DFT results

- L12 Cu₃Pd (Pm-3m): HSE03 (remark: doubtful: it includes the strain energy of another functional's geometry) total-energy difference E − E_I4/mmm -8.82 meV atom⁻¹
- Mo-Ni compound MoNi₃ (Pmmm): hybrid DFT (HSE06) (remark: doubtful: it includes the strain energy of another functional's geometry) total-energy difference E − E_I4/mmm 58.99 meV atom⁻¹
- In (Cmcm): RPA@r2SCAN (remark: doubtful: it includes the strain energy of another functional's geometry) total-energy difference E − E_I4/mmm 10.51 meV atom⁻¹